DFT results

r2SCAN gives monoclinic IrHfGe2Si2 (C2, #5) (P = 5 GPa) a volume of 15.0 A^3/atom.

r2SCAN+D3(BJ) gives MoTe4Br (P-1) (at 4 GPa) a volume of 27.0 A^3/atom.